First-principles data

Ru at the Σ9 (114)[1-10] symmetric tilt grain boundary in bcc Mo (1.19 solute atoms per nm²) was studied in DFT (PBEsol) (remark: the same calculation in r2SCAN missed its lab check), where its lowest segregation energy E_seg,min with respect to the most stable solute site in bulk Mo (negative if bound) equals -1.11 eV.